| formula | space group | system | method | remark | result |
|---|---|---|---|---|---|
| orthorhombic BaZn2O3 | Immm, No. 71 | (011) facet, another cut | r2SCAN meta-GGA | may be polar | E_surf 2.03 J/m² |
| triclinic Li24FeNb7O28 | P1, No. 1 | - | r2SCAN meta-GGA | - | E_form -2.40 eV/atom |
| TiAs2O7 | C2/c | - | HSE06 hybrid DFT | - | theoretical direct gap Eg^dir 4.85 eV; density 4.06 g/cm³; E_hull (compound itself excluded from the hull) 16 meV/atom |
| MgTi5Ga3 | P63/mcm | - | r2SCAN meta-GGA | the magnetic order is undecided | net spin moment 0.00 μB/atom |